Calculated properties

TlLi2NaI4 (Cmmm) by DFT-PBEsol (remark: doubtful: the cell and its end members may not have kept one structure) → alloy formation enthalpy from the Cmmm parent compounds Na3TlI4 and Li3TlI4 31.78 meV per atom
TlLiNa2I4 (Cmmm) by r2SCAN+D3(BJ) (remark: doubtful: the cell and its end members may not have kept one structure) → alloy formation enthalpy from the Cmmm parent compounds Na3TlI4 and Li3TlI4 -11.21 meV per atom